Calculated properties

Fe$_4$CoPt (space group P2/m, No. 10) by PBEsol -> volume 12.0 Å³ per atom